SiC2 (P42/mmc) / r²SCAN / shear modulus: 37 GPa / Young's modulus: 101 GPa
orthorhombic CoNi7B8 (Cmm2, No. 35) / r²SCAN / shear modulus: 129 GPa / Young's modulus: 335 GPa
MoSb2O6 (Fmm2) / r2SCAN+U / shear modulus: 31 GPa / Young's modulus: 75 GPa
Zn3Ti4N7 (R3) / r²SCAN / shear modulus: 57 GPa / Young's modulus: 154 GPa